Calculated properties

Task: estimate the HSE06 (partly with r2SCAN force constants) + T-matrix and Boltzmann transport result for In-site Sb (Sb_In) in cubic indium oxide (S6-symmetric In site, charge +2, no free-carrier scattering, 1e20 defects/cm³) (remark: the same calculation in r2SCAN missed its lab check on dopants that give free carriers; the defect's scattering is probably a little low).
Answer: mode-averaged phonon-defect scattering rate at ν = 0.5 THz 0.0061 ns⁻¹, mode-averaged phonon-defect scattering rate at ν = 1 THz 0.099 ns⁻¹, mode-averaged phonon-defect scattering rate at ν = 1.5 THz 0.53 ns⁻¹, mode-averaged phonon-defect scattering rate at ν = 2 THz 1.9 ns⁻¹, mode-averaged phonon-defect scattering rate at ν = 3 THz 19 ns⁻¹ and mode-averaged phonon-defect scattering rate at ν = 4 THz 52 ns⁻¹

Task: estimate the PBEsol (partly with r2SCAN force constants) + T-matrix and Boltzmann transport result for Al on a lattice site (Al_C) in cubic diamond (carbon) (charge -1, no free-carrier scattering, 1e20 defects/cm³) (remark: the same calculation in r2SCAN missed its lab check on dopants that give free carriers).
Answer: mode-averaged phonon-defect scattering rate at ν = 4 THz 0.29 ns⁻¹, mode-averaged phonon-defect scattering rate at ν = 6 THz 1.8 ns⁻¹, mode-averaged phonon-defect scattering rate at ν = 8 THz 9.2 ns⁻¹, mode-averaged phonon-defect scattering rate at ν = 12 THz 320 ns⁻¹, mode-averaged phonon-defect scattering rate at ν = 16 THz 150 ns⁻¹ and mode-averaged phonon-defect scattering rate at ν = 24 THz 95 ns⁻¹

Task: estimate the r2SCAN + T-matrix and Boltzmann transport result for Si-site Sc (Sc_Si) in β-silicon nitride (#176) (charge -1, no free-carrier scattering, 1e20 defects/cm³) (remark: this method missed its lab check on dopants that give free carriers; the defect's scattering is probably a little low; this method makes the pure crystal's conductivity far too high).
Answer: mode-averaged phonon-defect scattering rate at ν = 2 THz 1.7 ns⁻¹, mode-averaged phonon-defect scattering rate at ν = 3 THz 27 ns⁻¹, mode-averaged phonon-defect scattering rate at ν = 4 THz 82 ns⁻¹, mode-averaged phonon-defect scattering rate at ν = 6 THz 210 ns⁻¹, mode-averaged phonon-defect scattering rate at ν = 8 THz 180 ns⁻¹ and mode-averaged phonon-defect scattering rate at ν = 12 THz 130 ns⁻¹

Task: estimate the PBEsol (partly with r2SCAN force constants) + T-matrix and Boltzmann transport result for H on As's site in cubic BAs (F-43m) (neutral, H relaxed off the site, 1e20 defects/cm³) (remark: the same calculation in r2SCAN missed its lab check; from a small supercell, whose images affect the defect strongly).
Answer: mode-averaged phonon-defect scattering rate at ν = 1.5 THz 1.5 ns⁻¹, mode-averaged phonon-defect scattering rate at ν = 2 THz 5.1 ns⁻¹, mode-averaged phonon-defect scattering rate at ν = 3 THz 37 ns⁻¹, mode-averaged phonon-defect scattering rate at ν = 4 THz 110 ns⁻¹, mode-averaged phonon-defect scattering rate at ν = 6 THz 93 ns⁻¹ and mode-averaged phonon-defect scattering rate at ν = 8 THz 77 ns⁻¹

Task: estimate the PBEsol (partly with r2SCAN force constants) + T-matrix and Boltzmann transport result for In-site Mg (Mg_In) in ZnInGaO₄ (indium gallium zinc oxide) (#160) (ordered model, charge +1, no free-carrier scattering, 1e20 defects/cm³) (remark: the same calculation in r2SCAN missed its lab check on dopants that give free carriers; the defect's scattering is probably a little low; the real, disordered material conducts heat much less well).
Answer: mode-averaged phonon-defect scattering rate at ν = 0.5 THz 0.11 ns⁻¹, mode-averaged phonon-defect scattering rate at ν = 1 THz 1.8 ns⁻¹, mode-averaged phonon-defect scattering rate at ν = 1.5 THz 12 ns⁻¹, mode-averaged phonon-defect scattering rate at ν = 2 THz 34 ns⁻¹, mode-averaged phonon-defect scattering rate at ν = 3 THz 69 ns⁻¹ and mode-averaged phonon-defect scattering rate at ν = 4 THz 83 ns⁻¹

Task: estimate the HSE06 (partly with r2SCAN force constants) + T-matrix and Boltzmann transport result for Mg-site Y (Y_Mg) in MgO (magnesium oxide) (#225) (charge +1, no free-carrier scattering, 1e20 defects/cm³) (remark: the same calculation in r2SCAN missed its lab check on dopants that give free carriers; the defect's scattering is probably a little low).
Answer: mode-averaged phonon-defect scattering rate at ν = 2 THz 0.62 ns⁻¹, mode-averaged phonon-defect scattering rate at ν = 3 THz 4.0 ns⁻¹, mode-averaged phonon-defect scattering rate at ν = 4 THz 25 ns⁻¹, mode-averaged phonon-defect scattering rate at ν = 6 THz 180 ns⁻¹, mode-averaged phonon-defect scattering rate at ν = 8 THz 97 ns⁻¹ and mode-averaged phonon-defect scattering rate at ν = 12 THz 180 ns⁻¹

Q: What does HSE06 (partly with r2SCAN force constants) + T-matrix and Boltzmann transport give for Ga-site As (As_Ga) in 3C-gallium phosphide (charge +2, no free-carrier scattering, 1e20 defects/cm³) (remark: the same calculation in r2SCAN missed its lab check on dopants that give free carriers; the defect's scattering is probably a little low)?
A: The mode-averaged phonon-defect scattering rate at ν = 0.5 THz is 0.0014 ns⁻¹, the mode-averaged phonon-defect scattering rate at ν = 1 THz is 0.025 ns⁻¹, the mode-averaged phonon-defect scattering rate at ν = 1.5 THz is 0.13 ns⁻¹, the mode-averaged phonon-defect scattering rate at ν = 2 THz is 0.71 ns⁻¹ and the mode-averaged phonon-defect scattering rate at ν = 3 THz is 26 ns⁻¹.

Task: estimate the r2SCAN + T-matrix and Boltzmann transport result for the arsenic monovacancy (V_As) in ZB indium arsenide (charge +3, no free-carrier scattering, 1e20 defects/cm³) (remark: this method missed its lab check on dopants that give free carriers; the defect's scattering is probably a little low; the host's gap nearly or wholly closes in this functional; a lower structure may have been missed; this charge state may not be the stable one).
Answer: mode-averaged phonon-defect scattering rate at ν = 0.5 THz 1.0 ns⁻¹, mode-averaged phonon-defect scattering rate at ν = 1 THz 37 ns⁻¹, mode-averaged phonon-defect scattering rate at ν = 1.5 THz 110 ns⁻¹ and mode-averaged phonon-defect scattering rate at ν = 2 THz 94 ns⁻¹